Formula  Space group  Case  Functional  Remark  Result
rhombohedral AlF3  -  substitutional As impurity at the Al site  DFT-HSE06  -  nearest-neighbour As–F distance, charge state +2 1.73 angstrom; magnitude of the As displacement from its lattice site for defect charge +2 0.00 angstrom; nearest-neighbour As–F distance, charge state 0 1.99 angstrom; magnitude of the As displacement from its lattice site for defect charge 0 0.01 angstrom; nearest-neighbour As–F distance, charge state -1 2.04 angstrom; magnitude of the As displacement from its lattice site for defect charge -1 0.01 angstrom
reaction Mo(CH2CHCH2)Cp(CO)2(g) + 16/3 O3(g) → Mo(s) + 8 CO2(g) + 2 CO(g) + 5 H2(g)  -  -  ωB97M-V with measured sublimation enthalpies  this method missed its lab check  ΔHr at 298 K -43.09 eV
amorphous SiO2 with 4.1 OH per nm²  -  Mo(CO)6 adsorbed on a full inhibitor layer of (dimethylamino)trimethylsilane (bound by SiMe3(NMe2) + H* → SiC3H9* + C2H7N; 2.8 per nm²), 1.45 nm² cell, gas at 10 Pa  transition-state theory on HSE06-D3(BJ)//r2SCAN+rVV10  not checked against measurements; one patch of a glass that a learned potential made; the slab has a lower form; with estimated vibrations  common logarithm of the fraction of sites occupied by the intact molecule at equilibrium at 250 °C, disregarding reactions -7.4
gaseous AlMe2(nPr)  -  name: dimethyl(propyl)aluminium  binary-encounter-Bethe (BEB) theory on Hartree-Fock orbitals with an ωB97M-V threshold  not checked against measurements  total electron-impact ionization cross section Q_ion(10 eV) 0.140 Å²; total electron-impact ionization cross section Q_ion(12 eV) 0.666 Å²; total electron-impact ionization cross section Q_ion(15 eV) 2.22 Å²; total electron-impact ionization cross section Q_ion(20 eV) 6.39 Å²; total electron-impact ionization cross section Q_ion(30 eV) 12.1 Å²; total electron-impact ionization cross section Q_ion(50 eV) 16.7 Å²
amorphous Ga2O3  -  Ga atom (neighbours O at 1.84, 1.90 and 1.94 Å; H at 1.69 Å; nearest metal Ga at 2.82 Å; 1.66 Å from the defect) at an O vacancy holding one H (charge 0; as H on metal; the missing O was bonded to 3 Ga; nearest metals Ga at 1.7 Å, Ga at 2.0 Å, Ga at 2.2 Å, Ga at 3.0 Å and Ga at 3.4 Å)  DFT-r2SCAN  not checked against measurements; a learned potential made the glass; this method's Ga and In couplings were 30 to 70% too small in two measured radicals; the isotropic part lacks core polarization; this form is never the stable one in HSE06  isotropic component of the ⁶⁹Ga hyperfine coupling tensor 840 MHz; principal hyperfine parameter Aii(⁶⁹Ga), smallest by absolute value 797 MHz; intermediate-magnitude principal value of the ⁶⁹Ga hyperfine tensor 809 MHz; largest-magnitude ⁶⁹Ga A-tensor principal component 913 MHz
aqueous Si–N bond cleavage in Si(NH2)2F-NHSiH3 (Si3N4 cluster model) by H2O with the assistance of NH3  -  3 further explicit waters, etchant at 1 mol/L, associative path  r2SCAN-D4/SMD//B3LYP-D4  this method missed its lab check; in ωB97M-V/SMD it lies below a neighboring minimum, so is no barrier from that side  free energy of the hydrogen-transfer transition state TS2 with respect to the isolated reactants at 25 °C 6.5 kJ mol⁻¹; G(TS3, H transfer) − G(isolated reactants) at 25 °C -22.9 kJ mol⁻¹
dissociative ionization of gaseous CoCl3 into CoCl2 + Cl⁺ + 2 e⁻ by electron impact  -  -  r2SCAN-D4//ωB97X-D3(BJ)  not checked against measurements  thermodynamic threshold energy at 0 K 15.56 eV
amorphous In-Ga-Zn oxide (In:Ga:Zn = 4:2:3)  -  O atom (bonded to 2 In and 1 Ga; 2.73 Å from the defect) at interstitial H (charge -1; as H on metal; nearest metals In at 1.8 Å, In at 2.0 Å, Ga at 2.8 Å, Zn at 3.3 Å and Zn at 3.4 Å)  HSE06 on r2SCAN geometries  such values missed their lab check; a learned potential made the glass; usually not the lowest form at this charge; includes a lasting rearrangement of the glass  ¹⁷O C_Q 5.37 MHz
C interstitial inside the layer of free-standing monolayer 2H-WSe2  -  -  r2SCAN+rVV10  the same atoms are lower as another defect; not checked against measurements  binding energy of the free neutral atom to the sheet (positive if bound) 4.01 eV
amorphous Al2O3 with 7.2 OH per nm²  -  Mo(CO)6 adsorbed on a full inhibitor layer of isopropanol (bound by iPrOH + OH* → C3H7O* + H2O; 3.6 per nm²), less one molecule per cell,, 1.11 nm² cell, gas at 10 Pa  transition-state theory on ωB97M-V//r2SCAN+rVV10  not checked against measurements; one patch of a glass that a learned potential made; the slab has a lower form; with estimated vibrations  common logarithm of the fraction of sites occupied by the intact molecule at equilibrium at 250 °C, disregarding reactions -5.9
Ir(CH3C(O)CHC(CH2)O)(acac)2 adsorbed on Al/Ir-terminated IrAl(110)  -  acac: acetylacetonate  RPBE//rev-vdW-DF2  the same calculation in rev-vdW-DF2 missed its lab check  E_form using solid Ir and CH4, H2O and H2 gases as references 22.34 eV
the gas-phase dissociation CHF2CF2CH2F → CHF2CFCH2F + F  -  parent molecule: 1,1,2,2,3-pentafluoropropane  B2GP-PLYP-D3(BJ)//ωB97X-D3(BJ)  not checked against measurements  BDE(0 K) 4.93 eV
m-HfO2  -  substitutional Br impurity at the O site, on the O site with 3 Hf neighbours at a mean 2.08 Å, net spin 1 μB at charge +4 and 0 μB at charge +3  HISS  it has rearranged away from the named sites; one charge is never the lowest (negative U); such values missed their lab check  ΔE_rel at q = +4, initial geometry q = +3 1.18 eV; Huang–Rhys S of the final charge state +4 after a vertical transition at the geometry of charge state +3 42; effective phonon energy ħΩ in charge state +4, along the +4/+3 configuration coordinate 24 meV; ΔE_rel at q = +3, initial geometry q = +4 1.37 eV; Huang–Rhys S of the final charge state +3 after a vertical transition at the geometry of charge state +4 46; effective phonon energy ħΩ in charge state +3, along the +4/+3 configuration coordinate 25 meV
[TaO(C3H2O4)(OH)2(H2O)]⁻ in aqueous solution  -  distorted octahedral, singlet, ligand bound by 2 carboxyl O; ligand, in any protonation state: malonate  B3LYP-D4/C-PCM with no outer waters  -  r(Ta–O_carboxyl) 2.104 angstrom; Ta–O_oxo distance 1.764 angstrom; d(Ta–OH) 1.966 angstrom; tantalum–water bond length 2.427 angstrom
zinc-blende GeSi  -  substitutional Sr impurity at the Si site  DD-RSH-CAM  -  max. stable charge state q 1 e
rhombohedral LuMo6S8  R-3  -  DFT-r2SCAN  -  a-axis length of the hexagonal cell 9.125 angstrom; hexagonal lattice constant c 11.225 angstrom
InAs  F-43m  C on In's site at the antiphase boundary on (110), after sliding sideways from the ideal structure, charge +1  PBEsol on r2SCAN geometries  not checked against measurements; the reference site may not be converged  segregation energy at the site closest to the fault plane (negative = bound) -0.675 eV
reaction Si(CH3)3(OC(CF3)(CHC(CF3)(O)))* → hfac* + Si(CH3)3* on Cu(111)  -  hfac: hexafluoroacetylacetonate  optB88-vdW//rev-vdW-DF2  not checked against measurements  reaction energy E_rxn, non-interacting separate adsorbates 0.53 eV
the gas-phase reaction Al(CH3CH(CH3)O)(CH3)2 + Si(OCH3)(OSiH3)3 → Al(OSi(OSiH3)3)(CH3CH(CH3)O)(CH3) + C2H6  -  second reactant: a molecular model of a methoxy group; surface modeled: silica  transition-state theory with Eckart tunneling on ωB97M-V//ωB97X-D3(BJ)  not checked against measurements  log₁₀ of the second-order rate constant (cm³ molecule⁻¹ s⁻¹) in the infinite-pressure limit at 100 °C -40.8; log₁₀ of the second-order rate constant (cm³ molecule⁻¹ s⁻¹) in the infinite-pressure limit at 200 °C -36.1; log₁₀ of the second-order rate constant (cm³ molecule⁻¹ s⁻¹) in the infinite-pressure limit at 300 °C -33.0; log₁₀ of the second-order rate constant (cm³ molecule⁻¹ s⁻¹) in the infinite-pressure limit at 400 °C -30.7
(100) facet of HfF4  -  reaction Hf(HCOO)4* → Hf vacancy + Hf(HCOO)4(g) at a top Hf atom (originally bonded to 6 F), 1.52 nm² cell  RPBE//r2SCAN+rVV10  not checked against measurements; a state may be metastable  desorption energy of the volatile etch product 0.11 eV
unsupported MgO(100) film (NaCl structure, Fm-3m, 8 cation layers)  -  2×2 cell, with 2 HF taken up on each face per 35 Å² cell  r2SCAN+rVV10  not checked against measurements  surface stress σs parallel to the 5.92 Å side of the cell (+ tensile, − compressive) 2.54 N/m; surface stress σs perpendicular to the 5.92 Å cell vector (negative if compressive) 2.07 N/m; shear surface stress along the 5.92 Å cell edge (absolute value) 0.00 N/m
cubic Ta  Im-3m  Ag dissolved  RPBE on r2SCAN geometries  the same calculation in r2SCAN missed its lab check  equilibrium Ea for interstitial diffusion, from the ground-state site 4.56 eV
gaseous Si(NMe2)3  -  -  PBE0-D3(BJ)  -  permanent electric dipole moment 0.96 D; orbital energy of the HOMO -4.45 eV; computed ΔE_HOMO-LUMO 3.30 eV; E_ZPVE 650.1 kJ mol⁻¹; standard molar entropy S°_m(298 K) 510 J/(mol K); harmonic frequency of the mode with the highest IR intensity 2982 cm⁻¹
Sn guest atoms at the symmetric (11-21)[1-100] tilt boundary of hcp Ru  -  substituting for Ru, 1.19 solute atoms per nm²  DFT-r2SCAN  -  smallest distance between an tin atom and any ruthenium atom 2.60 angstrom; net atomic charge of the Sn solute from Bader analysis 0.61 e; increase in normal expansion over the pure, solute-free grain boundary 0.04 angstrom
amorphous mixed oxide of indium, gallium and zinc in the atomic proportions 5:1:3  -  O atom (neighbours Ga at 1.95 Å (which has 4 O), In at 2.10 Å (6 O), In at 2.12 Å (6 O); 3.27 Å from the defect) at an O vacancy (charge 0; the missing O was bonded to 1 Ga and 2 Zn; nearest metals Ga at 1.6 Å, Zn at 1.7 Å, Zn at 1.7 Å, Zn at 3.0 Å and Zn at 3.2 Å), 1 eV broadening, energy scale calibrated to ZnO's measured peak  r2SCAN with half a core hole  such values missed their lab check; a learned potential made the glass  O K-edge absorption onset at a cross section of 0.25 Mb 531.41 eV; centre of gravity of the oxygen K-edge X-ray absorption spectrum over 528–548 eV 538.70 eV; O K-edge NEXAFS peak position (1st of 3) 533.4 eV; O K-edge photoabsorption peak location (no. 2 of 3) 538.0 eV; energy of the 3rd of 3 peaks in the O K-edge XAS spectrum 545.1 eV
amorphous InGaZnO4 of low density (5.53 g/cm³)  -  O atom (of those within 4 Å) whose 1s level changes most at interstitial H (charge -1)  r2SCAN ΔSCF  not checked against measurements; a learned potential made the glass; without the cell's charged background, about 0.2 eV higher per unit of positive charge; some sites include a lasting rearrangement of the glass; most sites probably have a lower form  mean O 1s core-level binding-energy shift over 31 sites (relative to the O mean in the defect-free film) -0.41 eV; O 1s core-level binding energy shift relative to the O average in the defect-free film (minimum over 31 sites) -1.10 eV; O 1s chemical shift with respect to the average O 1s binding energy in the defect-free film, highest of 31 sites 0.19 eV; O 1s core-level binding energy shift relative to the O average in the defect-free film, averaged over the 3 sites bonded to 1 Ga and 2 Zn -0.39 eV; O 1s core-level binding energy shift relative to the O average in the defect-free film, averaged over the 4 sites bonded to 2 In and 1 Ga -0.49 eV; ΔEB(O 1s) relative to the O average in the defect-free film (mean of the 4 sites coordinated to 2 In, 1 Ga and 1 Zn) -0.06 eV
short-circuited Pt(001)/PbTiO3(001)/Pt(001) capacitor with a tetragonal P4mm film  -  17 cation planes thick, ending in TiO2, at -3% biaxial strain, fcc Pt strained to fit the film, abrupt single-domain model  HSE06 band edges on the r2SCAN+rVV10 line-up  this method missed its lab check  electron injection barrier at the electrode from which the polarization points away 1.92 eV; Schottky barrier for electrons ΦBn (P toward the contact) 2.12 eV; hole Schottky barrier height with polarization pointing away from the interface 1.11 eV; hole Schottky barrier height with polarization pointing toward the interface 0.91 eV
amorphous mixed oxide of indium, gallium and zinc in the atomic proportions 1:1:4  -  Zn atom (with a share of the trapped electrons; neighbours O at 1.96, 1.99 and 2.04 Å; nearest metal Zn at 2.48 Å; 2.11 Å from the defect) at an O vacancy holding one H (charge -1; as H on metal; the missing O was bonded to 1 In, 1 Ga and 2 Zn; nearest metals Zn at 1.6 Å, In at 1.6 Å, Zn at 2.1 Å, Zn at 2.4 Å and Ga at 2.9 Å)  LAK on r2SCAN geometries  such values missed their lab check; a learned potential made the glass; it may ionize in a larger cell; metals trap two of the electrons, and in HSE06 such forms are almost never as stable as charge +1  ⁶⁷Zn C_Q 27.8 MHz; asymmetry parameter η of the electric field gradient tensor 0.13
reaction of adsorbed TiCl4 with adsorbed AlH2 to give adsorbed AlH2Cl and adsorbed TiCl3 on Al-terminated γ-TiAl(110)  -  -  r2SCAN+rVV10//rev-vdW-DF2  this method puts whole depositions too far uphill; a bond is so stretched that an adsorbate may be little more than its pieces; the energy of spin polarization is rev-vdW-DF2's; the slab's lower magnetic state isn't used  reaction energy E_rxn, non-interacting separate adsorbates 0.02 eV
asymmetric Σ9 (11 11 -1)/(-1-11) grain boundary in FCC Rh with tilt axis [1-10]  -  -  PBEsol + Landauer transport  the same calculation in r2SCAN missed its lab check  RA 0.408 fΩ m²; mean reflection coefficient for electrons arriving from the (11 11 -1) grain 48.9 %; mean reflection coefficient for electrons arriving from the (-1-11) grain 46.6 %; area-normalised Landauer conductance, G/A 1.172 ×10¹⁵ S/m²
aqueous-phase reaction of HF2⁻ with Si(SiH3)2(OH)-SiH3 (Si cluster model) that breaks the Si-Si bond  -  1 further explicit water, etchant at 1 mol/L, associative path  ωB97M-V/SMD//B3LYP-D4  this method missed its lab check; with so few waters the separated reactants lie too high, so the etchant seems too reactive  relative Gibbs energy of the pre-reactive complex (25 °C, separated reactants as zero) 15.8 kJ mol⁻¹; relative Gibbs energy of TS1 (Si-F formation, 25 °C, separated reactants taken as zero) 50.5 kJ mol⁻¹; Gibbs energy change from the separated reactants to the first intermediate (adduct) at 25 °C 31.0 kJ mol⁻¹; Gibbs free energy of the second intermediate (bond cleaved, new group on the central atom) relative to the separated reactants at 25 °C 60.6 kJ mol⁻¹; ΔG of the product complex vs. separated reactants (25 °C) -101.6 kJ mol⁻¹
O interstitial in an amorphous In-Ga mixed oxide (In:Ga = 1:5 by moles of metal)  -  at a site where it rests at charge 0 as a peroxide ion, with O bonded to Ga at 1.97 Å, Ga at 2.01 Å, and O bonded to Ga at 1.92 Å, Ga at 2.02 Å  HSE06 (relaxed in HSE06)  a learned potential made the glass; not checked against measurements, and a related check on crystals missed; the RPA puts such levels lower in energy; one site in one model  Ec − ε(0/2-) 1.30 eV